Ga2Al5Sb7 (space group R3m) was studied in HSE06 hybrid DFT (remark: doubtful: it includes the strain energy of another functional's geometry), where its formation energy per atom equals -0.27 eV/atom.
CsRbPtC<sub>2</sub> (space group P3m1, #156) was studied in HSE06 hybrid DFT, where its formation energy per atom equals -0.13 eV/atom.